As dangling bond (backed by one Al, one Ga and one In) with added NH2 near the interface of Al2O3 on As-terminated In0.5Ga0.5As(001), 0.8 Å into the In0.5Ga0.5As from interface 2, the lower As-terminated (001) face of In0.5Ga0.5As against Al2O3; HISS (remark: one site in one model; the defect moves or rebonds away from this site; the site was built around H, so may be tight; a lower structure may be missing; the passivant also bonds to other atoms; not checked against measurements); passivation energy with atoms taken from or released to N₂ and H₂ molecules, EF at mid-gap of In₀.₅Ga₀.₅As (negative exothermic) -1.38 eV; NH₃-based passivation reaction energy with 1/2 H₂ by-product (negative if exothermic), Fermi energy at mid-gap of In₀.₅Ga₀.₅As -0.16 eV
Si dangling bond backed by Si_2O, with added NH₂, in the interface region of Al₂O₃ on a Si(001) substrate, 0.6 Å into the Si from interface 2, the lower (001) face of Si against Al2O3; HSE06 (remark: one site in one model; the site was built around H, so may be tight; a lower structure may be missing; the passivant also bonds to other atoms; not checked against measurements); ΔE_pass vs. N₂ and H₂ molecules, Fermi level at the Si midgap (exothermic < 0) -2.82 eV; passivation reaction energy ΔEr (products minus reactants, NH₃ source, 1/2 H₂ by-product, EF at mid-gap of Si) -1.70 eV